ωB97M-V/SMD//B3LYP-D4 run on first transition state in the aqueous cleavage of the Si-Si bond of Si(OH)3-Si(SiH3)2GeH3 (a cluster model of SiGe) by F⁻, 3 further explicit waters, etchant at 1 mol/L, associative path; at this point: Si-F forms finished: WBI(Si–Si_leaving) = 0.84, IAO atomic charge at the Si centre = 1.59 e, IAO atomic charge on the departing Si atom = -0.23 e, Si-F WBO (bond being formed) = 0.20
ωB97M-V/SMD//B3LYP-D4 run on first transition state in the aqueous oxidation of the Si-Si bond of Si(OH)3-SiH2PH2 (a cluster model of phosphorus-doped silicon) by H2O2, 3 further explicit waters, etchant at 1 mol/L, multistep oxidation; at this point: Si-O forms and H transfer finished: WBI(Si–Si_leaving) = 0.86, IAO atomic charge at the Si centre = 1.52 e, IAO atomic charge on the departing Si atom = 0.27 e, Si-O WBO (bond being formed) = 0.36
ωB97M-V/SMD//B3LYP-D4 run on first transition state in the aqueous oxidation of the Si-Si bond of SiF3-SiH2PH2 (a cluster model of phosphorus-doped silicon) by peracetic acid, 3 further explicit waters, etchant at 1 mol/L, multistep oxidation; at this point: Si-O forms and H transfer finished: WBI(Si–Si_leaving) = 0.90, IAO atomic charge at the Si centre = 1.63 e, IAO atomic charge on the departing Si atom = 0.31 e, Si-O WBO (bond being formed) = 0.24
ωB97M-V/SMD//B3LYP-D4 run on the first transition state in the aqueous cleavage of the Si-Si bond of Si(OH)3-SiH2SiH3 (a cluster model of silicon) by OH⁻, 3 further explicit waters, etchant at 1 mol/L, associative path; at this point: Si-O forms finished: WBI(Si–Si_leaving) = 0.88, IAO atomic charge at the Si centre = 1.53 e, IAO atomic charge on the departing Si atom = 0.12 e, Si-O WBO (bond being formed) = 0.18
ωB97M-V/SMD//B3LYP-D4 run on the second transition state in the aqueous cleavage of the Si-Si bond of Si(OH)3-Si(OH)3 (a cluster model of silicon) by F⁻, 3 further explicit waters, etchant at 1 mol/L, associative path; at this point: Si-Si breaks finished: WBI(Si–Si_leaving) = 0.31, IAO atomic charge at the Si centre = 1.83 e, IAO atomic charge on the departing Si atom = 0.98 e
ωB97M-V/SMD//B3LYP-D4 run on TS2, oxidation of Si-Si by the HO₂⁻ ion in water, cluster SiH(SiH₃)₂-SiH₃ (silicon model), no further explicit waters, etchant at 1 mol/L, multistep oxidation; at this point: Si-O forms, Si-Si breaks and O-O breaks finished: WBI(Si–Si_leaving) = 0.62, IAO atomic charge at the Si centre = 0.44 e, IAO atomic charge on the departing Si atom = 0.24 e
ωB97M-V/SMD//B3LYP-D4 run on the intermediate in the aqueous oxidation of the Si-Si bond of Si(OH)3-SiH2BH3⁻ (a cluster model of boron-doped silicon) by HO2⁻, 3 further explicit waters, etchant at 1 mol/L, multistep oxidation; at this point: adduct (remark: continuum solvation is poor at so high a charge) finished: WBI(Si–Si_leaving) = 0.85, IAO atomic charge at the Si centre = 1.49 e, IAO atomic charge on the departing Si atom = 0.20 e
ωB97M-V/SMD//B3LYP-D4 run on second transition state in the aqueous cleavage of the Si-Si bond of SiH2F-SiH3 (a cluster model of silicon) by OH⁻ with N(CH3)4⁺, 3 further explicit waters, etchant at 1 mol/L, its parts already together, associative path; at this point: Si-Si breaks and H transfer finished: WBI(Si–Si_leaving) = 0.16, IAO atomic charge at the Si centre = 1.40 e, IAO atomic charge on the departing Si atom = -0.28 e
ωB97M-V/SMD//B3LYP-D4 run on first transition state in the aqueous cleavage of the Si-Si bond of SiH(SiH3)(OH)-SiH3 (a cluster model of silicon) by HF2⁻ with NH4⁺, 3 further explicit waters, etchant at 1 mol/L, its parts already together, associative path; at this point: Si-F forms and 2 H transfers finished: WBI(Si–Si_leaving) = 0.95, IAO atomic charge at the Si centre = 0.73 e, IAO atomic charge on the departing Si atom = 0.36 e, Si-F WBO (bond being formed) = 0.15
ωB97M-V/SMD//B3LYP-D4 run on second intermediate in the aqueous cleavage of the Si-Si bond of SiH3-SiH3 (a cluster model of silicon) by HF2⁻, 4 further explicit waters, etchant at 1 mol/L, associative path; at this point: with the bond broken and a new group on the center finished: WBI(Si–Si_leaving) = 0.06, IAO atomic charge at the Si centre = 1.03 e, IAO atomic charge on the departing Si atom = -0.22 e, bond order (Wiberg) of the new Si–F linkage = 0.56
ωB97M-V/SMD//B3LYP-D4 run on first intermediate in the aqueous cleavage of the Si-Si bond of Si(SiH₃)₂(OH)-SiH₃ (a cluster model of silicon) by OH⁻, 4 further explicit waters, etchant at 1 mol/L, associative path; at this point: adduct finished: WBI(Si–Si_leaving) = 0.92, IAO atomic charge at the Si centre = 0.76 e, IAO atomic charge on the departing Si atom = 0.30 e
ωB97M-V/SMD//B3LYP-D4 run on first transition state in the aqueous cleavage of the Si-Si bond of SiH(NH2)2-SiH3 (a cluster model of silicon-rich nitride) by HF, 3 further explicit waters, etchant at 1 mol/L, associative path; at this point: Si-F forms finished: WBI(Si–Si_leaving) = 0.96, IAO atomic charge at the Si centre = 1.08 e, IAO atomic charge on the departing Si atom = 0.38 e, Si-F WBO (bond being formed) = 0.10
ωB97M-V/SMD//B3LYP-D4 run on first transition state in the aqueous cleavage of the Si-Si bond of SiF2-Si on an edge of a ten-atom cage cut from silicon and capped with H, as on a (100) face (a cluster model of silicon) by water (helped by NH3), 3 further explicit waters, etchant at 1 mol/L, associative path; at this point: Si-O forms finished: WBI(Si–Si_leaving) = 0.92, IAO atomic charge at the Si centre = 1.18 e, IAO atomic charge on the departing Si atom = -0.02 e, Si-O WBO (bond being formed) = 0.22
ωB97M-V/SMD//B3LYP-D4 run on transition state in the aqueous oxidation of the Si-Si bond of SiH2-Si on an edge of a ten-atom cage cut from silicon and capped with H, as on a (100) face (a cluster model of silicon) by H2SO5, 3 further explicit waters, etchant at 1 mol/L, its parts already together, one-step oxidation; at this point: 2 Si-O bonds form, Si-Si breaks, O-O breaks and 2 H transfers finished: WBI(Si–Si_leaving) = 0.77, IAO atomic charge at the Si centre = 0.55 e, IAO atomic charge on the departing Si atom = 0.01 e, Si-O WBO (bond being formed) = 0.41
ωB97M-V/SMD//B3LYP-D4 run on transition state in the aqueous cleavage of the Si-Si bond of SiH(OSiH3)(SiH3)-SiH3 (a cluster model of silicon's native oxide) by HF with H3O⁺, 3 further explicit waters, etchant at 1 mol/L, its parts already together, direct path with no adduct; at this point: Si-F forms, Si-Si breaks and 4 H transfers finished: WBI(Si–Si_leaving) = 0.41, IAO atomic charge at the Si centre = 1.07 e, IAO atomic charge on the departing Si atom = -0.12 e, Si-F WBO (bond being formed) = 0.47
ωB97M-V/SMD//B3LYP-D4 run on the second intermediate in the aqueous oxidation of the Si-Si bond of Si(SiH3)3-SiH3 (a cluster model of silicon) by H2O2 with HF, 3 further explicit waters, etchant at 1 mol/L, its parts already together, multistep oxidation; at this point: with the bond broken and nothing in its place finished: WBI(Si–Si_leaving) = 0.14, IAO atomic charge at the Si centre = -0.52 e, IAO atomic charge on the departing Si atom = 1.04 e